Formula  Space group  Theory  Remark  Result
KLa2FeO6  R-3, No. 148  MACE-MPA-0 (machine-learned potential)  -  elastic modulus C11 103.9 GPa; elastic modulus C12 35.37 GPa; elastic modulus C13 -0.99 GPa; elastic modulus C33 75.62 GPa; elastic modulus C44 6.02 GPa
SrCu2Se2  P-3m1, No. 164  PBEsol  doubtful: the cell is unstable against strain in DFT  elastic modulus C11 119.1 GPa; elastic modulus C12 45.93 GPa; elastic modulus C13 42.14 GPa; elastic modulus C33 121.7 GPa; elastic modulus C44 -30.94 GPa
RbPbIrH6  F-43m  vdW-DF-cx  doubtful: the cell is unstable against strain in DFT  elastic modulus C11 60.00 GPa; elastic modulus C12 24.96 GPa; elastic modulus C44 -17.13 GPa
MgPd3Ni2  P-3m1, No. 164  PET-OMat-S (machine-learned potential)  -  elastic modulus C11 244.8 GPa; elastic modulus C12 116.0 GPa; elastic modulus C13 78.83 GPa; elastic modulus C33 264.8 GPa; elastic modulus C44 29.80 GPa
KNaRbIrH6  F-43m, No. 216  PBEsol  doubtful: the cell is unstable against strain in DFT  elastic modulus C11 71.97 GPa; elastic modulus C12 8.26 GPa; elastic modulus C44 -42.17 GPa
AgCu  Pm-3m  EAM (force field)  -  elastic modulus C11 106.0 GPa; elastic modulus C12 117.2 GPa; elastic modulus C44 62.44 GPa
Si4GePt3  R3, No. 146  MACE-MPA-0 (machine-learned potential)  -  elastic modulus C11 114.5 GPa; elastic modulus C12 97.63 GPa; elastic modulus C13 69.84 GPa; elastic modulus C33 118.5 GPa; elastic modulus C44 -79.08 GPa
Au2AgCoIn2  P-4m2, No. 115  PET-OMat-S (machine-learned potential)  not the ground state  elastic modulus C11 64.30 GPa; elastic modulus C12 76.17 GPa; elastic modulus C13 71.44 GPa; elastic modulus C33 88.24 GPa; elastic modulus C44 14.42 GPa
TaWTi2C4  P3m1, No. 156  PBEsol  doubtful: the cell is unstable against strain in DFT  elastic modulus C11 493.7 GPa; elastic modulus C12 169.1 GPa; elastic modulus C13 138.6 GPa; elastic modulus C33 708.9 GPa; elastic modulus C44 -67.43 GPa
SrNi4O8  R-3m, No. 166  PBEsol  doubtful: the cell is unstable against strain in DFT  elastic modulus C11 144.7 GPa; elastic modulus C12 158.4 GPa; elastic modulus C13 37.77 GPa; elastic modulus C33 117.8 GPa; elastic modulus C44 7.33 GPa
TaCu2Ga3  P4/mmm  PET-OMat-S (machine-learned potential)  doubtful: the cell is unstable against strain in DFT  elastic modulus C11 198.6 GPa; elastic modulus C12 66.31 GPa; elastic modulus C13 87.63 GPa; elastic modulus C33 131.4 GPa; elastic modulus C44 -15.90 GPa
Ca2AgAlTe4  I-42m  PBEsol  -  elastic modulus C11 36.52 GPa; elastic modulus C12 32.70 GPa; elastic modulus C13 32.31 GPa; elastic modulus C33 51.42 GPa; elastic modulus C44 -4.11 GPa
Mg4SnSiO8  P3m1, No. 156  rigid-ion Morse (force field)  -  elastic modulus C11 107.9 GPa; elastic modulus C12 92.34 GPa; elastic modulus C13 61.81 GPa; elastic modulus C33 263.3 GPa; elastic modulus C44 20.94 GPa
Ag4RhNi  I422, No. 97  PET-OMat-S (machine-learned potential)  -  elastic modulus C11 112.5 GPa; elastic modulus C12 115.5 GPa; elastic modulus C13 78.39 GPa; elastic modulus C33 183.4 GPa; elastic modulus C44 28.78 GPa
LaPt4Zn  F-43m  PET-OMAD-S (machine-learned potential)  -  elastic modulus C11 212.4 GPa; elastic modulus C12 130.4 GPa; elastic modulus C44 -144.6 GPa
Ba3Al2  P-3m1, No. 164  PET-OMAD-S (machine-learned potential)  doubtful: the cell is unstable against strain in DFT  elastic modulus C11 12.39 GPa; elastic modulus C12 29.39 GPa; elastic modulus C13 7.73 GPa; elastic modulus C33 36.00 GPa; elastic modulus C44 7.43 GPa